Simulation summary

β-Si3N4(0001) with 6.0 NH2 and 6.0 NH per nm², reaction N-SiH(NH2)2* + NH3 → N-Si(NH2)3* + H2 (co-reactant's ligand exchange; following N-H* + SiH2Cl2 → N-SiH2Cl* + HCl and then N-SiH2Cl* + NH3 → N-SiH2(NH2)* + HCl and then N-SiH2(NH2)* + NH3 → N-SiH(NH2)2* + H2; the grafted Si is bonded to one NH of the surface), 1.50 nm² cell / r²SCAN+rVV10 / length of the new Si-N bond in the product 1.71 Å